[HSE06] baddeleyite-type hafnium dioxide, interstitial Au (Au_i) diffusion, path: the lowest for long-range travel, charge +3 (remark: a rival form or path lies close; not checked against measurements): ΔP_min, lowest principal value of the transition-state elastic dipole tensor less the orientational average of the ground-state one (P > 0 for expansion) = -0.1 eV, intermediate principal component of the activation elastic dipole, saddle point minus orientation-averaged ground state (positive if it expands the crystal) = 13.4 eV, max. principal value of the migration dipole tensor, transition state minus orientational average of the ground state (> 0 for expansion) = 19.1 eV
[rev-vdW-DF2] Pt2B (P63/mmc): average volume per atom = 12.9 Å3/atom
[TASK] regular O atom (as a self-trapping site) near the interface of amorphous HfO2 on amorphous SiO2, distance to interface 1 = 0.3 Å, in a-HfO2, nearest neighbors 1 × Hf, 1 × Si (remark: one site in one model; shallow levels aren't counted): stable charge state q for any EF in the a-HfO2 gap = 0.00 e
[r²SCAN] N on O's site in amorphous InGaZnO4 (cooled at 270 K/ps), mean over sites (remark: a learned potential made the glass; not checked against measurements, and a related check on crystals missed; a single hole may be bound too weakly): correlation energy U including structural relaxation = 0.16 eV
[r²SCAN+rVV10//rev-vdW-DF2] reaction Ru(Me-amd)2* + O* → Ru(CH3NC(CH3)NCH2)(Me-amd)* + OH* on Ru(10-11), Me-amd: N,N'-dimethylacetamidinate (remark: the same calculation in rev-vdW-DF2 missed its lab check): activation barrier with respect to the separately adsorbed reactants = 1.24 eV
[r²SCAN ΔSCF on HSE06 geometries] SiO2 on (001)-oriented Si0.75Ge0.25 strained to match the silicon lattice, Si atom (bonded to 4 O at 1.61 to 1.63 Å; 5.2 Å from the defect's centre; 1.4 Å into the amorphous SiO2 from the interface) at interstitial H (charge -1; 0.7 Å into the amorphous SiO2 from the interface) in a stack (remark: atoms' shifts narrowly missed their lab check; one small model of the interface; the alloy is an ordered stand-in; the frozen core made Si's shifts 12% too large in test molecules; includes this model's interface dipole): Si 2p binding energy minus its average over interior sites of the Si0.75Ge0.25 without the defect = 3.51 eV
[DD-r²SCAN] wurtzite GaN (P63mc), interstitial Ni, net spin 2 μB at charge +2 and 1 μB at charge +1: generalized coordinate change ΔQ, charge states +2/+1 = 5.64 amu^½ Å, largest atom displacement on changing charge state, +2/+1 = 0.60 angstrom
[r²SCAN] Ir atom dissolved interstitially in amorphous W36Si14N50, geometry-optimized from the largest cavities, site average (remark: a learned potential made the glass): QTAIM charge of Ir at the equilibrium position = -0.57 e, Ir Bader volume at the local minimum = 20.1 Å^3, Ir magmom, relaxed site = 0.0 μ_B, nearest-neighbour distance from Ir at its equilibrium position = 2.09 angstrom
[HISS] H interstitial in amorphous In-Ga-Zn-O (In:Ga:Zn = 2:2:1), structure 4, 168 atoms per cell (remark: a learned potential made the glass; the activation energy is too high, to judge by measurements): macroscopic migration barrier, highest saddle on the easiest long-range path minus deepest-site energy, q = +1 = 1.54 eV
[r²SCAN with spin–orbit coupling] face-centered cubic metallic lead, relaxed using the r2SCAN functional: G/A (ballistic) across (001) = 0.913 ×10¹⁵ S/m², G/A (ballistic) across (110) = 0.826 ×10¹⁵ S/m², G/A (ballistic) across (111) = 0.871 ×10¹⁵ S/m²
[LC-ωPBE-D3(BJ)/SMD//B3LYP-D4] aqueous cleavage of the Si-H bond of Si(SiH3)(PH2)(OH)-H (a cluster model of silicon with phosphorus) by HF, microsolvated by 3 extra waters, 1 mol/L etchant, associative route (remark: this method missed its lab check): free energy of the pre-reaction complex with respect to the isolated reactants at 25 °C = 23.7 kJ mol⁻¹, ΔG(separated reactants → intermediate adduct) at 25 °C = 57.2 kJ mol⁻¹, G(TS2) − G(separated reactants) for the Si–H bond-breaking and H-transfer step at 25 °C = 68.3 kJ mol⁻¹, free energy of the product complex with respect to the isolated reactants at 25 °C = -70.2 kJ mol⁻¹
[optB88-vdW//rev-vdW-DF2] SiH3(ads) on F-precovered Mo(110) with an F areal density of 10.7 × 10^14 cm⁻², cell cross-section 1.12 nm^2 (remark: the same calculation in rev-vdW-DF2 missed its lab check on clean surfaces; the layer rearranges into a higher form than its reference, and a lower one may exist; an adsorbed state may be short-lived; the layer has a lower arrangement that the search missed): formation energy referenced to gas-phase SiH4 and H2 = -1.56 eV, weakening of adsorption relative to the clean surface (positive if weaker) = 0.39 eV
[r²SCAN+rVV10] monoclinic Hf0.5Zr0.5O2 (P21/c) alloyed with Ge at 6.25% of the metal sites, epitaxial constraint: polar phase (001), biaxial strain +2%, orientation of lowest energy for this phase, 1 SQS, Hf15Zr15Ge2O64: effective coordination of O atoms = 3.3, average bond distance of O to its bonded neighbors = 2.111 angstrom
[ωB97M-V//ωB97X-D3(BJ)] gas-phase reaction Si(CH3)3(N(CH3)2) + Si(NH2)(OSiH3)3 → Si(CH3)3(NHSi(OSiH3)3) + HN(CH3)2, second reactant: a molecular model of an amino group on oxide; surface modeled: silicon oxynitride (remark: not checked against measurements): singlet TS enthalpy relative to isolated reactants (T = 298 K) = 97.1 kJ mol⁻¹
[PBEsol] tetragonal (P42/nmc) ZrO2 with Y on 12.5% of the cation sites and compensating vacancies on 3.12% of the O sites, clamped to the polar phase's (001) plane at +2% biaxial strain, in its own lowest orientation, one quasi-random Zr28Y4O62 cell (remark: not checked against measurements; the tetragonal cell is distorted, and is tetragonal only on average): mean high-frequency relative permittivity = 5.23
[r²SCAN+rVV10] perovskite-structured LaAlO3, biaxially strained (111) film, ε = -2%, space group C2/m (remark: not checked against measurements; its symmetry isn't settled): average length of the bonds to lanthanum = 2.627 angstrom, minimum bond length around La = 2.512 angstrom, La-site ECoN = 11.5, largest La displacement magnitude u_max from ideal positions = 0.01 angstrom, average length of the bonds to aluminum = 1.876 angstrom, minimum bond length around Al = 1.871 angstrom